Computed values

Calculations on ordered InTe0.5S0.5 (#40) with LDA yield an energy relative to the Fmmm ordering of -13.21 meV atom⁻¹.